{"formula": "Ag2SnSeSTe", "sg": "#9", "xc": "r2SCAN meta-GGA", "average bond length from Se to its 4 closest atoms [Å]": 2.632, "average bond length from S to its 4 closest atoms [Å]": 2.500}
{"formula": "ordered In0.375Ga0.625P0.25As0.75", "sg": "#160", "case": "biaxially strained by +1.6% in the (0001) plane", "xc": "CAM-B3LYP", "volume [Å3/atom]": 24.8}
{"formula": "PbAgBi", "sg": "P63mc", "case": "on the lattice of CdAgBi", "xc": "DFT (PBEsol)", "computed Eg [eV]": 0.00}
{"formula": "TiTaNbC3", "sg": "P-3m1", "xc": "r2SCAN meta-GGA", "electron-phonon resistivity at 300 K [μΩ cm]": 24.7}